We ran HSE06-D3//r2SCAN+rVV10 on SiMe3(NHSiMe3) adsorbed on α-cristobalite SiO2(101) with 4.9 single silanols per nm² (coverage 0.61 per nm², intact) (remark: the same calculation in r2SCAN+rVV10 missed its lab check) and found that its electronic adsorption energy ΔE_ads, exothermic negative is -0.99 eV.

When dicobalt hexacarbonyl tert-butylacetylene adsorbed on fluorinated α-Al2O3(0001), with 15.3 bridging F per nm² (coverage 0.73 per nm², intact) is calculated with r2SCAN+rVV10 (remark: not checked against measurements), the electronic adsorption energy ΔE_ads, exothermic negative is -0.70 eV.

We ran r2SCAN+rVV10 on CH2 adsorbate on a bare silicon (100) substrate, p(2×2) buckled-dimer surface (coverage 0.85 per nm², intact) (remark: this method missed its lab check) and found that its electronic adsorption energy ΔE_ads, exothermic negative is -4.82 eV.

We ran RPA@PBEsol//r2SCAN+rVV10 on acetylacetone (enol) adsorbed on bare monoclinic HfO2(001) (coverage 0.95 per nm², intact) (remark: not checked against measurements; the surface is metastable, as it has a lower form; at best metastable, as a reacted form is lower in r2SCAN+rVV10; a bond of the surface opens) and found that its electronic adsorption energy ΔE_ads, exothermic negative is -2.81 eV.